Relaxed structures from a DFT study of interstitial Al at the perfect screw dislocation in Si (Fd-3m)

They can include metastable forms and reference structures, such as a clean host or a free molecule. Learned potentials proposed many of the starting structures, and made any amorphous part.

The defect in the dipole's cell (AlSi576, charge +1), relaxed in r2SCAN:
577
Lattice="20.3435 -18.8596 1.9249 19.8426 18.8596 -1.9245 0 0 15.3992" pbc="T T T"
Si 28.889 9.816 -0.958
Si 13.281 8.97 -0.699
Si 26.655 9.073 -0.732
Si 13.275 6.612 -0.632
Si 15.501 9.774 -0.556
Si 24.411 13.011 -0.577
Si 17.762 5.876 -0.465
Si 24.435 5.931 -0.534
Si 19.98 6.684 -0.454
Si 19.973 9.04 -0.497
Si 22.194 9.845 -0.538
Si 15.502 12.133 -0.524
Si 22.189 12.203 -0.487
Si 17.721 12.934 -0.448
Si 17.789 3.522 -0.324
Si 17.698 15.289 -0.316
Si 19.909 16.107 -0.293
Si 13.567 -0.452 0.045
Si 15.732 0.364 -0.032
Si 39.047 0.389 0.019
Si 19.844 18.458 -0.042
Si 5.596 0.443 0.081
Si 24.648 -3.49 0.387
Si 13.501 -2.81 0.357
Si 5.484 2.788 0.356
Si 34.5 3.459 0.39
Si 26.872 -2.669 0.514
Si 32.267 2.633 0.523
Si 11.316 -3.7 0.641
Si 7.715 3.512 0.605
Si 11.305 -6.019 0.716
Si 7.707 5.887 0.699
Si 29.131 -6.663 0.826
Si 30.013 6.663 0.842
Si 30.019 9.025 0.917
Si 9.053 -6.684 1.042
Si 9.922 6.655 1.044
Si 9.922 9.021 0.961
Si 31.335 -5.879 1.167
Si 31.32 -3.478 1.239
Si 27.758 3.63 1.214
Si 27.77 5.967 1.163
Si 12.154 9.77 1.175
Si 25.543 9.853 1.236
Si 12.201 2.679 1.345
Si 14.408 5.843 1.336
Si 25.543 12.217 1.298
Si 6.762 -2.663 1.376
Si 16.63 6.645 1.433
Si 23.32 6.709 1.402
Si 16.625 9.002 1.382
Si 23.316 9.066 1.37
Si 18.845 9.806 1.427
Si 14.374 12.92 1.384
Si 4.544 -3.486 1.498
Si 33.561 -2.793 1.527
Al 30.1 -0.387 1.525
Si 25.562 2.797 1.525
Si 14.422 3.485 1.486
Si 21.101 5.905 1.478
Si 18.839 12.162 1.47
Si 21.056 12.969 1.46
Si 10.283 -0.549 1.601
Si 18.913 2.736 1.634
Si 21.124 3.549 1.61
Si 21.028 15.322 1.601
Si 33.409 -0.454 1.851
Si 23.375 -0.375 1.916
Si 2.193 0.419 1.906
Si 12.402 0.355 1.879
Si 18.982 0.386 1.902
Si 25.556 0.449 1.861
Si 35.66 0.372 1.921
Si 16.777 -0.431 1.951
Si 6.676 -0.338 2.026
Si 19.152 -16.119 2.182
Si 21.365 -15.302 2.201
Si 21.281 -3.536 2.205
Si 16.829 -2.784 2.182
Si 21.345 -12.947 2.33
Si 19.086 -6.699 2.334
Si 21.306 -5.892 2.344
Si 14.617 -3.588 2.287
Si 23.495 -2.72 2.252
Si 35.642 2.712 2.27
Si 4.359 3.578 2.281
Si 16.872 -12.225 2.371
Si 23.565 -12.142 2.404
Si 16.869 -9.864 2.421
Si 23.566 -9.783 2.436
Si 19.092 -9.057 2.378
Si 14.629 -5.943 2.417
Si 14.644 -13.032 2.462
Si 25.792 -6.611 2.508
Si 10.152 -2.772 2.509
Si 12.41 -9.091 2.62
Si 25.787 -8.972 2.572
Si 12.414 -6.742 2.627
Si 28.044 -3.451 2.562
Si 31.133 3.464 2.572
Si 28.031 -5.834 2.693
Si 8.811 2.869 2.651
Si 31.14 5.837 2.696
Si 8.709 0.563 2.929
Si 28.891 9.826 2.897
Si 7.933 -5.866 3.033
Si 11.056 5.85 3.035
Si 32.501 -6.732 3.085
Si 28.889 2.832 3.087
Si 26.662 6.708 3.141
Si 13.277 8.994 3.145
Si 26.662 9.069 3.134
Si 7.944 -3.497 3.152
Si 30.223 -2.623 3.228
Si 11.058 3.484 3.177
Si 13.281 6.633 3.217
Si 24.437 5.933 3.324
Si 19.969 9.035 3.35
Si 15.501 9.782 3.288
Si 22.19 9.84 3.309
Si 15.498 12.139 3.319
Si 24.407 13.001 3.261
Si 34.707 -3.581 3.445
Si 28.74 0.521 3.354
Si 17.754 5.87 3.381
Si 19.973 6.678 3.392
Si 22.185 12.197 3.359
Si 17.716 12.942 3.399
Si 36.922 -2.781 3.546
Si 3.394 -2.716 3.478
Si 15.561 2.698 3.468
Si 17.777 3.513 3.52
Si 24.451 3.578 3.452
Si 17.697 15.298 3.534
Si 22.241 2.769 3.557
Si 19.907 16.11 3.558
Si 3.241 -0.376 3.817
Si 20.102 -0.402 3.849
Si 26.671 -0.389 3.824
Si 36.854 -0.431 3.79
Si 15.602 0.357 3.825
Si 22.294 0.418 3.821
Si 39.068 0.389 3.831
Si 19.832 18.46 3.822
Si 13.377 -0.458 3.927
Si 5.406 0.438 3.895
Si 32.459 0.367 3.942
Si 22.491 -16.09 4.099
Si 18.023 -15.343 4.138
Si 17.948 -3.569 4.121
Si 20.16 -2.754 4.099
Si 24.625 -3.505 4.243
Si 13.487 -2.803 4.205
Si 5.471 2.797 4.206
Si 18 -12.987 4.275
Si 24.686 -12.927 4.331
Si 20.222 -12.18 4.264
Si 20.215 -9.824 4.304
Si 22.437 -9.021 4.346
Si 15.751 -6.728 4.329
Si 22.429 -6.664 4.295
Si 17.969 -5.925 4.253
Si 34.515 3.492 4.26
Si 13.529 -12.25 4.435
Si 15.751 -9.086 4.362
Si 24.651 -5.861 4.393
Si 26.849 -2.708 4.385
Si 32.291 2.695 4.412
Si 26.909 -12.145 4.501
Si 13.532 -9.893 4.499
Si 26.91 -9.788 4.512
Si 11.256 -3.526 4.455
Si 30.387 -0.533 4.539
Si 7.655 3.687 4.49
Si 11.263 -5.901 4.552
Si 7.667 6.006 4.563
Si 29.149 -6.671 4.68
Si 30.013 6.647 4.69
Si 29.139 -9.033 4.755
Si 9.928 9.027 4.81
Si 30.017 9.013 4.762
Si 9.049 -6.669 4.899
Si 9.919 6.669 4.886
Si 31.399 -5.995 4.994
Si 27.791 5.897 5.031
Si 12.162 9.767 5.045
Si 31.437 -3.666 5.062
Si 27.795 3.525 5.12
Si 25.529 9.87 5.079
Si 25.529 12.226 5.148
Si 6.77 -2.694 5.196
Si 12.21 2.65 5.222
Si 14.405 5.833 5.183
Si 16.624 9 5.228
Si 23.31 9.069 5.22
Si 14.388 12.909 5.245
Si 4.548 -3.501 5.335
Si 14.429 3.471 5.338
Si 21.093 5.909 5.326
Si 16.627 6.641 5.282
Si 23.311 6.712 5.252
Si 18.846 9.807 5.273
Si 18.841 12.165 5.315
Si 21.061 12.974 5.307
Si 33.617 -2.798 5.39
Si 8.686 0.533 5.449
Si 25.569 2.78 5.379
Si 21.038 15.331 5.447
Si 18.903 2.738 5.479
Si 21.114 3.554 5.458
Si 6.567 -0.37 5.73
Si 33.677 -0.448 5.741
Si 18.967 0.386 5.723
Si 25.605 0.434 5.728
Si 16.777 -0.433 5.752
Si 23.404 -0.378 5.782
Si 2.195 0.418 5.798
Si 35.839 0.368 5.786
Si 12.296 0.325 5.872
Si 19.159 -16.121 6.024
Si 21.373 -15.312 6.045
Si 16.822 -2.783 6.022
Si 14.611 -3.593 6.131
Si 21.279 -3.535 6.059
Si 23.492 -2.721 6.113
Si 35.677 2.708 6.113
Si 4.355 3.574 6.136
Si 21.349 -12.957 6.177
Si 16.88 -12.21 6.225
Si 19.095 -9.051 6.23
Si 19.086 -6.695 6.188
Si 21.305 -5.89 6.197
Si 14.658 -13.011 6.326
Si 23.569 -12.155 6.254
Si 16.873 -9.854 6.273
Si 23.562 -9.799 6.285
Si 14.628 -5.949 6.257
Si 12.404 -9.091 6.442
Si 25.789 -9.019 6.417
Si 12.405 -6.733 6.429
Si 25.783 -6.658 6.354
Si 28.015 -3.52 6.418
Si 8.818 2.756 6.357
Si 31.121 3.478 6.449
Si 28.013 -5.883 6.545
Si 10.161 -2.882 6.501
Si 31.134 5.85 6.558
Si 28.888 9.817 6.74
Si 10.263 -0.576 6.778
Si 7.915 -5.862 6.89
Si 30.272 -2.936 6.947
Si 30.455 -0.619 6.932
Si 11.039 5.847 6.878
Si 32.515 -6.742 6.971
Si 7.913 -3.496 7.03
Si 11.026 3.479 6.999
Si 26.644 6.733 6.955
Si 13.284 8.963 6.996
Si 26.652 9.082 6.962
Si 28.908 2.753 7.054
Si 13.276 6.609 7.064
Si 15.504 9.767 7.141
Si 24.407 13.015 7.118
Si 17.758 5.879 7.232
Si 24.432 5.93 7.166
Si 19.976 6.687 7.244
Si 19.969 9.043 7.201
Si 22.19 9.848 7.16
Si 15.508 12.123 7.173
Si 22.185 12.207 7.212
Si 34.731 -3.598 7.304
Si 3.411 -2.716 7.32
Si 15.575 2.71 7.327
Si 24.443 3.574 7.297
Si 17.724 12.931 7.252
Si 36.936 -2.784 7.41
Si 22.23 2.769 7.4
Si 17.786 3.525 7.374
Si 17.708 15.286 7.388
Si 19.916 16.106 7.409
Si 13.566 -0.451 7.743
Si 3.364 -0.373 7.677
Si 20.057 -0.403 7.691
Si 26.653 -0.385 7.72
Si 36.906 -0.436 7.683
Si 32.476 0.325 7.67
Si 15.73 0.367 7.665
Si 22.253 0.417 7.653
Si 39.083 0.39 7.707
Si 19.851 18.456 7.663
Si 5.59 0.442 7.777
Si 20.147 -2.753 7.947
Si 22.487 -16.089 7.957
Si 18.043 -15.334 7.985
Si 17.937 -3.565 7.969
Si 28.758 0.547 8.01
Si 18.013 -12.981 8.122
Si 20.23 -12.177 8.11
Si 22.431 -6.665 8.144
Si 17.961 -5.921 8.103
Si 24.632 -3.511 8.09
Si 13.501 -2.81 8.055
Si 5.481 2.786 8.055
Si 34.533 3.479 8.096
Si 24.686 -12.931 8.19
Si 20.22 -9.822 8.152
Si 15.749 -9.08 8.213
Si 22.44 -9.021 8.194
Si 15.742 -6.723 8.181
Si 24.654 -5.868 8.236
Si 26.852 -2.708 8.234
Si 32.316 2.659 8.227
Si 13.523 -12.229 8.29
Si 13.521 -9.864 8.348
Si 11.316 -3.7 8.34
Si 7.713 3.508 8.304
Si 26.901 -12.133 8.399
Si 26.905 -9.784 8.391
Si 11.305 -6.019 8.415
Si 7.706 5.881 8.399
Si 29.149 -6.689 8.533
Si 30.012 6.676 8.543
Si 29.142 -9.048 8.611
Si 30.02 9.035 8.617
Si 9.053 -6.683 8.739
Si 9.922 6.646 8.745
Si 9.924 9.008 8.665
Si 31.385 -5.976 8.865
Si 31.401 -3.632 8.931
Si 27.749 3.687 8.922
Si 27.76 6.009 8.86
Si 12.164 9.737 8.887
Si 25.537 9.866 8.928
Si 12.2 2.681 9.045
Si 14.405 5.849 9.04
Si 25.54 12.226 8.993
Si 6.76 -2.663 9.075
Si 16.629 6.645 9.135
Si 23.315 6.712 9.1
Si 16.624 9.001 9.085
Si 23.314 9.07 9.067
Si 18.844 9.807 9.129
Si 14.387 12.894 9.089
Si 4.54 -3.482 9.196
Si 33.604 -2.817 9.227
Si 25.565 2.795 9.225
Si 14.42 3.49 9.188
Si 21.097 5.909 9.176
Si 18.837 12.162 9.174
Si 21.054 12.969 9.163
Si 10.282 -0.547 9.299
Si 18.908 2.739 9.333
Si 21.119 3.553 9.31
Si 21.027 15.323 9.307
Si 33.59 -0.468 9.553
Si 23.33 -0.38 9.618
Si 2.196 0.418 9.61
Si 12.402 0.356 9.578
Si 18.969 0.389 9.607
Si 25.498 0.436 9.554
Si 35.777 0.361 9.624
Si 16.768 -0.429 9.653
Si 6.67 -0.338 9.725
Si 19.164 -16.118 9.878
Si 21.372 -15.302 9.899
Si 21.273 -3.539 9.904
Si 16.827 -2.782 9.883
Si 23.482 -2.723 9.95
Si 21.347 -12.948 10.029
Si 19.085 -6.698 10.034
Si 21.303 -5.893 10.044
Si 14.616 -3.587 9.987
Si 35.674 2.706 9.963
Si 4.358 3.575 9.983
Si 16.884 -12.214 10.072
Si 23.565 -12.147 10.104
Si 16.874 -9.857 10.121
Si 23.562 -9.791 10.135
Si 19.096 -9.054 10.077
Si 14.629 -5.941 10.117
Si 14.662 -13.018 10.164
Si 25.785 -6.634 10.205
Si 10.152 -2.771 10.208
Si 12.412 -9.087 10.32
Si 25.782 -8.988 10.271
Si 12.414 -6.738 10.327
Si 28.033 -3.508 10.26
Si 31.159 3.498 10.253
Si 28.022 -5.874 10.388
Si 8.809 2.869 10.352
Si 31.154 5.861 10.393
Si 28.779 0.581 10.482
Si 8.706 0.563 10.628
Si 28.891 9.836 10.595
Si 7.932 -5.863 10.731
Si 11.055 5.849 10.739
Si 32.522 -6.78 10.802
Si 30.273 -2.849 10.814
Si 28.913 2.884 10.762
Si 26.646 6.749 10.828
Si 26.654 9.097 10.828
Si 7.944 -3.495 10.851
Si 11.057 3.482 10.88
Si 13.28 6.632 10.931
Si 13.276 8.994 10.867
Si 24.434 5.939 11.02
Si 15.503 9.776 10.997
Si 22.19 9.84 11.009
Si 15.499 12.131 11.03
Si 24.407 13 10.963
Si 34.724 -3.612 11.141
Si 24.449 3.582 11.145
Si 17.753 5.871 11.084
Si 19.973 6.679 11.093
Si 19.969 9.035 11.051
Si 22.186 12.197 11.061
Si 17.716 12.939 11.109
Si 3.393 -2.717 11.183
Si 15.56 2.7 11.169
Si 17.776 3.515 11.222
Si 17.69 15.295 11.246
Si 36.93 -2.791 11.254
Si 22.239 2.773 11.254
Si 19.902 16.109 11.268
Si 26.767 -0.332 11.428
Si 3.238 -0.377 11.525
Si 36.891 -0.439 11.514
Si 15.6 0.359 11.53
Si 22.278 0.424 11.524
Si 32.55 0.36 11.538
Si 19.833 18.458 11.545
Si 30.452 -0.624 11.558
Si 13.375 -0.456 11.628
Si 20.092 -0.4 11.553
Si 5.403 0.438 11.599
Si 39.091 0.384 11.553
Si 22.491 -16.092 11.801
Si 18.042 -15.338 11.838
Si 17.949 -3.567 11.822
Si 20.159 -2.751 11.8
Si 24.637 -3.485 11.93
Si 13.488 -2.8 11.905
Si 5.469 2.797 11.908
Si 34.533 3.492 11.944
Si 18.011 -12.982 11.975
Si 24.684 -12.931 12.032
Si 20.23 -12.175 11.965
Si 20.22 -9.818 12.004
Si 22.442 -9.014 12.045
Si 15.754 -6.722 12.029
Si 22.436 -6.655 11.993
Si 17.972 -5.921 11.953
Si 26.858 -2.662 12.04
Si 13.542 -12.234 12.132
Si 15.758 -9.078 12.062
Si 24.659 -5.848 12.085
Si 32.317 2.683 12.071
Si 26.907 -12.151 12.202
Si 13.54 -9.881 12.198
Si 26.906 -9.797 12.213
Si 11.256 -3.522 12.155
Si 7.655 3.687 12.192
Si 11.264 -5.896 12.251
Si 7.666 6.006 12.265
Si 29.141 -6.691 12.379
Si 30.019 6.667 12.381
Si 29.135 -9.048 12.457
Si 9.924 9.029 12.515
Si 30.021 9.027 12.46
Si 9.049 -6.662 12.598
Si 9.918 6.669 12.59
Si 31.395 -6.035 12.695
Si 31.409 -3.718 12.74
Si 27.786 3.596 12.75
Si 27.786 5.946 12.701
Si 12.149 9.784 12.765
Si 25.53 9.872 12.786
Si 6.771 -2.695 12.897
Si 12.21 2.649 12.923
Si 14.407 5.831 12.89
Si 16.626 9 12.935
Si 23.311 9.068 12.92
Si 25.53 12.226 12.852
Si 4.55 -3.502 13.037
Si 14.43 3.468 13.043
Si 21.095 5.908 13.027
Si 16.628 6.641 12.987
Si 23.312 6.712 12.951
Si 18.848 9.805 12.977
Si 18.844 12.162 13.02
Si 14.377 12.912 12.95
Si 21.063 12.972 13.01
Si 33.59 -2.839 13.061
Si 8.687 0.533 13.15
Si 25.58 2.799 13.07
Si 18.905 2.738 13.18
Si 21.115 3.554 13.158
Si 21.039 15.328 13.15
Si 33.637 -0.493 13.413
Si 6.569 -0.371 13.431
Si 18.97 0.387 13.431
Si 25.661 0.452 13.357
Si 16.779 -0.432 13.455
Si 23.442 -0.365 13.452
Si 2.196 0.417 13.512
Si 35.802 0.353 13.487
Si 12.296 0.324 13.575
Si 19.163 -16.124 13.73
Si 21.374 -15.312 13.749
Si 16.824 -2.782 13.723
Si 14.613 -3.59 13.831
Si 21.29 -3.526 13.757
Si 23.507 -2.707 13.803
Si 35.662 2.697 13.811
Si 4.355 3.576 13.839
Si 21.351 -12.956 13.879
Si 16.886 -12.207 13.923
Si 19.1 -9.046 13.93
Si 19.093 -6.69 13.888
Si 21.313 -5.882 13.896
Si 14.665 -13.009 14.02
Si 23.57 -12.153 13.955
Si 16.878 -9.85 13.973
Si 23.562 -9.796 13.985
Si 25.781 -6.652 14.048
Si 14.631 -5.944 13.957
Si 30.343 -0.592 13.959
Si 12.408 -9.081 14.141
Si 25.789 -9.014 14.114
Si 12.407 -6.725 14.128
Si 27.991 -3.501 14.077
Si 8.818 2.756 14.058
Si 31.16 3.505 14.103
Si 28.005 -5.867 14.229
Si 10.162 -2.881 14.201
Si 31.148 5.87 14.245
Si 30.231 -2.855 14.549
Si 10.263 -0.576 14.479
Si 7.916 -5.861 14.591
Si 28.924 2.874 14.649
Si 11.039 5.848 14.58
Si 32.495 -6.713 14.692
Si 7.915 -3.496 14.731
Si 11.026 3.479 14.7
Si 26.652 6.723 14.66
Si 34.696 -3.594 15.001
Si 3.413 -2.718 15.023
Si 15.579 2.704 15.028
Si 24.448 3.576 14.991
Si 36.907 -2.781 15.115
Si 28.788 0.617 15.125
Si 22.237 2.769 15.098
Si 32.252 0.298 15.253
Si 22.294 0.417 15.342
Si 3.372 -0.375 15.382
Si 20.085 -0.4 15.388
Si 36.852 -0.433 15.4
Si 26.686 -0.343 15.388
Si 20.157 -2.75 15.646
Si 22.487 -16.089 15.662
Si 18.032 -15.341 15.687
Si 17.944 -3.561 15.669
Si 18.008 -12.985 15.823
Si 20.228 -12.177 15.811
Si 22.439 -6.656 15.843
Si 17.966 -5.917 15.802
Si 24.687 -12.927 15.892
Si 20.221 -9.82 15.853
Si 15.753 -9.075 15.912
Si 22.443 -9.014 15.894
Si 15.746 -6.719 15.88
Si 24.663 -5.851 15.933
Si 13.532 -12.216 15.982
Si 13.526 -9.854 16.045
Si 26.902 -12.126 16.1
Si 26.903 -9.775 16.09
Si 29.138 -9.031 16.311
